ordered Si0.25Ge0.75C in P-43m, #215, +1% axial strain in the [001] direction by AM05 -> conduction-band effective mass 0.39 m_0
Al2O3 in R-3, +2% uniaxial strain along [0001], other dimensions held by PBE+D3(BJ) -> conduction-band effective mass 0.38 m_0